Calculated properties

## Ga5N2As3 (R3m)
PET-OMat-S (machine-learned potential) results
heat of formation: -0.10 eV atom⁻¹

## Pt5Li (P4/mmm)
r²SCAN results
heat of formation: -0.16 eV atom⁻¹